Simulation summary

1. LaTaNbPt₂ (space group I-4m2): LDA calculated energy gap 0.0 eV
2. Ra₂ZnWO₆ (space group Fm-3m): LDA hole effective mass (harmonic mean over directions) 0.898 m₀, Voigt–Reuss–Hill shear modulus 55.43 GPa, modulus of elasticity (Hill average) 148.0 GPa, stiffness matrix element C11 184.2 GPa, stiffness matrix element C12 132.4 GPa
3. Ga₄Al₃As₃Sb₄ (space group R3m), on the lattice of Ga4Al3P3Sb4: PBEsol (remark: without LO-TO splitting) highest-frequency Γ mode without LO–TO splitting 377 cm^-1
4. Co₂Al₃Si (space group Pn-3m): GAM electronic DOS in a window of about ±0.4 eV centered on the Fermi energy 0.641 states/eV per atom, Voigt–Reuss–Hill shear modulus 46.50 GPa, modulus of elasticity (Hill average) 125.8 GPa, maximum phonon frequency at Γ (simulation cell) 403.9 cm^-1, enthalpy of mixing ΔH_mix from the Fm-3m end members CoSi₂ and CoAl₂ 30.69 meV/atom, polycrystalline Poisson's ratio ν (Hill average) 0.352
5. ScSeH (space group P-6m2): LDA cell volume per atom 13 Å3/atom
6. ZnHgSe₂ (space group Cm): HSE06 calculated minimum direct band gap 0.927 eV
7. Hg₆SeSTe₄ (space group C2): HSE06 lattice parameter along the a axis 21.38 angstrom, unit-cell edge length b 4.825 angstrom, cell parameter along the c axis 7.862 angstrom, mass per unit volume 7.856 g/cc, average nearest-neighbor distance 2.558 angstrom, interaxial angle β in the conventional cell 108.0 degrees
8. SiGe7 (space group P-4m2): LDA cell volume per atom 22 Å3/atom